Computed values

## trigonal NaVTe2 (P-3m1)
DFT (PBE) results
formation energy from the elements: -0.54 eV per atom